Ta3V3C [Fd-3m]
functional: DFT (r2SCAN)
volume-normalised absorption cross-section of a small spherical particle in water over 400–700 nm: 11 μm²/μm³
volume-normalised absorption cross-section of a small spherical particle in water over 700–1350 nm: 3.8 μm²/μm³

Sc3RhGaAl2Sn2 [Amm2]
functional: DFT (r2SCAN)
density of states at the Fermi level: 0.30 per eV per atom